Crystal	Space group	Method	Formation energy [eV/atom]	experiment
orthorhombic Na4AgCl5	#71	r²SCAN	-1.8	-
tetragonal Pd5Cu2In	#139	r²SCAN	-0.3	-
trigonal MgZn2Sb2	#164	r²SCAN	-0.2	-
triclinic CuMg2(PO4)2	#2	r²SCAN	-2.5	-
K2BrCl	R-3m	r2SCAN+rVV10	-2.1	-
trigonal Ca3Au2Sb	#164	r²SCAN	-0.9	-
orthorhombic SrCaTi2O6	#63	r²SCAN	-3.4	-
γ-NH4I	-	r2SCAN+rVV10	-0.5	NH4I (Fm-3m): formation enthalpy = -48.43 kcal/mol (298 K)
monoclinic GdCd4O(BO3)3	#8	r²SCAN	-2.2	-
monoclinic RbTl2UCl8	#10	r2SCAN+rVV10	-1.8	-
orthorhombic Sc2Mg3Ag	#25	r²SCAN	0.0	-
C6H3KN2O4	Cc	r2SCAN+rVV10	-0.7	-